{"formula": "low-cristobalite SiO2(101) carrying 4.9 surface-bound OCH3 species per nm²", "case": "RuO4 adsorbed, 1.63 nm² supercell", "xc": "transition-state theory on HSE06-D3(BJ)//r²SCAN+rVV10", "remark": "not checked against measurements", "Arrhenius activation energy of molecular desorption (250 °C) [eV]": 0.38, "log10 of the rate constant of molecular desorption in s⁻¹ (150 °C)": 10.9, "log10 of the rate constant of molecular desorption in s⁻¹ (250 °C)": 11.8, "log10 of the rate constant of molecular desorption in s⁻¹ (350 °C)": 12.3, "log10 of the rate constant of molecular desorption in s⁻¹ (450 °C)": 12.7}
{"formula": "bare Cu(111)", "case": "reaction Si(OH)(OtBu)3 → Si(OtBu)3* + OH* (Si(OH)(OtBu)3 = tris(tert-butoxy)(hydroxy)silane), 1.48 nm² cell, gas at 10 Pa", "xc": "transition-state theory on optB88-vdW//r²SCAN+rVV10", "remark": "r2SCAN+rVV10 missed its lab check on sticking probabilities; the product can fall back, so it assumes a further step that takes 1 s; with estimated vibrations", "log10 of the net rate per site in s⁻¹, ignoring competing reactions (150 °C)": -14.5, "log10 of the net rate per site in s⁻¹, ignoring competing reactions (250 °C)": -14.6, "log10 of the net rate per site in s⁻¹, ignoring competing reactions (350 °C)": -14.8, "log10 of the net rate per site in s⁻¹, ignoring competing reactions (450 °C)": -14.9}
{"formula": "TiN(100) (clean surface)", "case": "reaction [C7H6O]* + Mo(CO)6 → [C7H6O]Mo(CO)5* + CO at a full inhibitor layer of benzaldehyde (bound by benzaldehyde → benzaldehyde*; 2.2 per nm²), 1.78 nm² supercell", "xc": "optB88-vdW//r²SCAN+rVV10", "remark": "not checked against measurements; its electronic state is in doubt; other bonds change too", "reaction energy (from the separated reactants to the separated products) [eV]": 0.36}
{"formula": "monoclinic HfO2(-111) chlorinated to 2.3 Cl/nm² at terminal sites and 6.9 Cl/nm² at bridging sites", "case": "reaction Mo(CO)6 → Mo(CO)5* + CO, 1.31 nm² supercell", "xc": "r²SCAN+rVV10", "remark": "includes the strain of a crowded layer", "Bader charge of the reacting Cl atom at the transition state [e]": -0.69, "Bader charge of the reacting Mo atom at the transition state [e]": 1.41, "Bader charge of the reacting C atom at the transition state [e]": 1.16}
{"formula": "amorphous Al2O3 surface with an OH density of 7.2 nm⁻²", "case": "reaction O-H* + SiHCl3 → O-SiHCl2* + HCl, 1.11 nm² supercell", "xc": "HSE06-D3(BJ)//r²SCAN+rVV10", "remark": "r2SCAN+rVV10 missed its lab check on barriers; a lower path may exist; an adduct forms first, over the path's highest saddle; one patch of a glass that a learned potential made; the slab has a lower form", "transition-state energy of an earlier step on adsorption (relative to the separated reactants) [eV]": -0.48}
{"formula": "clean (110) surface of tungsten", "case": "reaction C6H5* + H2O → C6H6 + OH* at a full inhibitor layer of C6H6 (bound by C6H6 → C6H5* + ½ H2; 2.7 per nm²), 1.48 nm² supercell", "xc": "r²SCAN+rVV10", "Bader charge of the reacting O atom at the transition state [e]": -1.21, "Bader charge of the reacting H atom at the transition state [e]": 0.47}
{"formula": "hydroxylated hexagonal La2O3(0001), with 10.0 OH per nm²", "case": "reaction Hf(NMe2)4 → Hf(NMe2)3* + NMe2* (Hf(NMe2)4 = tetrakis(dimethylamido)hafnium), 1.20 nm² cell", "xc": "r²SCAN+rVV10", "remark": "not checked against measurements; the slab has a lower form; the surface has many forms, and lower ones may exist", "reaction energy (from the separated reactants to the adsorbed products) [eV]": -1.52}
{"formula": "clean (0001) surface of ruthenium", "case": "reaction [C8H18O3P]H* + Ru(EtCp)2 → [C8H18O3P]Ru(EtCp)* + EtCpH (Ru(EtCp)2 = bis(ethylcyclopentadienyl)ruthenium) at a full inhibitor layer of octylphosphonic acid (bound by OctPO3H2 → PC8H18O3* + ½ H2; 5.7 per nm²), less one molecule per cell,, 1.57 nm² supercell", "xc": "r²SCAN+rVV10", "remark": "an inhibitor lifts off the surface, over an unknown barrier; an unconfirmed saddle; the reference layer relaxed to a lower form", "reacting H-C distance at the transition state [Å]": 1.41, "reacting Ru-O distance at the transition state [Å]": 2.21, "reacting O-H distance at the transition state [Å]": 1.18, "reacting Ru-C distance at the transition state (shortest of 5) [Å]": 2.26, "reacting Ru-C distance at the transition state (longest of 5) [Å]": 3.12}
{"formula": "clean (110) surface of molybdenum", "case": "reaction MoCl5 → MoCl4* + Cl* at a full inhibitor layer of octylphosphonic acid (bound by OctPO3H2 → PC8H18O3* + ½ H2; 5.9 per nm²), less one molecule per cell,, at a gas pressure of 10 Pa, in a 1.54 nm² simulation cell", "xc": "transition-state theory on r²SCAN+rVV10", "remark": "not checked against measurements; each molecule is taken to wait as the bound ion; from a constrained structure, not a true saddle; the adsorbed precursor is ionized, so this holds only at about one per cell; the reference layer relaxed to a lower form; the top may be a constrained point on the way into the layer; with estimated vibrations", "log10 of the prefactor of the reaction from the adsorbed state in s⁻¹ (400 °C)": 12.2, "log10 of the rate constant of the reaction from the adsorbed state in s⁻¹ (400 °C)": -0.7}
{"formula": "disordered RuO2 layer on Ru(0001), with 3.8 OH per nm² (a model of ruthenium's native oxide), carrying the product of MoCl5 → MoCl4* + Cl*", "case": "H2 adsorbed, at a gas pressure of 10 Pa, in a 1.57 nm² simulation cell", "xc": "transition-state theory on optB88-vdW//r²SCAN+rVV10", "remark": "not checked against measurements; a structure isn't fully relaxed; its electronic state is in doubt; one patch of a glass that a learned potential made; the precursor's own reaction is doubtful", "log10 of the equilibrium fractional coverage by the intact molecule, ignoring reactions (250 °C)": -7.6}
{"formula": "Si0.5Ge0.5(100)-(2×1), with one H on each dimer atom", "case": "reaction Ge-H* + MoOCl4 → Ge-MoOCl3* + HCl, 1.22 nm² cell", "xc": "r²SCAN+rVV10", "remark": "one random arrangement of the alloy", "length of the new Mo-Ge bond in the product [Å]": 2.63}
{"formula": "amorphous Si3N4 with 4.3 NH2 and 4.3 NH per nm², carrying the product of N-H* + Ru(cymene)(chd) → N-Ru(cymene)(chd·H)*", "case": "reaction Ru(cymene)(chd·H)* + H2 → Ru(chd·H)(H2)* + cymene (with the co-reactant's H-H bond parted), at a gas pressure of 10 Pa, in a 1.16 nm² simulation cell", "xc": "transition-state theory on rev-vdW-DF2//r²SCAN+rVV10", "remark": "not checked against measurements; a lower path may exist; crowded by its periodic images; its edge-sharing tetrahedra may be unusually reactive; one patch of a glass that a learned potential made; the reference surface relaxed to a lower form; the saddle covers only part of the step; the slab has a lower form; the surface rearranged as it relaxed; with estimated vibrations", "log10 of the net rate per site in s⁻¹, ignoring competing reactions (150 °C)": -6.6, "log10 of the net rate per site in s⁻¹, ignoring competing reactions (250 °C)": -4.8, "log10 of the net rate per site in s⁻¹, ignoring competing reactions (350 °C)": -3.6, "log10 of the net rate per site in s⁻¹, ignoring competing reactions (450 °C)": -2.7}